Computed values

With r2SCAN+SOC, we obtain for HfTa₂Ge₂ [P4/mbm, tetragonal] (under uniaxial strain of +2% in the [110] direction, other dimensions fixed) a computed band gap of 0.00 eV.

Calculations on AgH4C2N3O2 [P21/c] with HSE06+D3(BJ) (remark: doubtful: it includes the strain energy of another functional's geometry) yield an enthalpy of formation of -0.41 eV atom⁻¹.